Simulation summary

TiWNb2Co8 (space group P3m1) by SevenNet-0 (machine-learned potential) => lowest ω_opt(Γ) (< 0 if imaginary) 58.87 1/cm
Pb2HfZrO6 (space group P4/mmm, No. 123) by SevenNet-0 (machine-learned potential) => lowest ω_opt(Γ) (< 0 if imaginary) -128.0 1/cm
BaSr2Mn3O9 (space group P-3m1, No. 164) by PET-OMat-S (machine-learned potential) (remark: not the ground state) => lowest ω_opt(Γ) (< 0 if imaginary) 37.99 1/cm
anatase HfO2 (space group I4_1/amd, No. 141) by GGA-PBEsol => lowest ω_opt(Γ) (< 0 if imaginary) 115.5 1/cm, average high-frequency dielectric constant 4.140; vs measured: HfO2 (phase not stated): electronic permittivity 4 (refractive index squared)